Computed values

| formula | symmetry | theory | onset of direct absorption at 1 per μm [eV] | calculated onset above band gap [eV] | onset of direct absorption at 10 per μm [eV] | direct absorption at 589 nm [per μm] | efficiency of an ideal solar cell 0.5 μm thick by direct absorption [%] |
|---|---|---|---|---|---|---|---|
| orthorhombic Na4P2Se6 | Cmce | r2SCAN+rVV10 shifted to the HSE06 gap | 3.11 | 0.20 | 3.47 | 0.00 | 3.5 |